r²SCAN+rVV10 gives C14H10N4O6Zn in P-1 a bulk modulus of 16 GPa.

DFT-r2SCAN predicts that Ti2Co3Ir3 in Pmmm, no. 47 has a bulk modulus of 218 GPa.

DFT-r2SCAN gives Zr3AlCN in P-3m1, no. 164 a bulk modulus of 161 GPa.

DFT-r2SCAN gives Hf9Mo4Ge in P63/mmc a bulk modulus of 144 GPa.

DFT-r2SCAN predicts that Ca2CuGe2Si in Fmmm, no. 69 has a bulk modulus of 67 GPa.

DFT-r2SCAN predicts that Y4CuZn2Ga in R-3m, no. 166 has a bulk modulus of 68 GPa.

r²SCAN+rVV10 predicts that Mg(HSeO3)2·4H2O in C2/c, no. 15 has a bulk modulus of 33 GPa.

DFT-r2SCAN predicts that PrFe2Ge2 in I4/mmm, no. 139 has a bulk modulus of 104 GPa.